DFT results

Na4ZnCdS4(001) slab in I222, film 21.8 angstroms in thickness by GGA-PBEsol => electron affinity 2.74 eV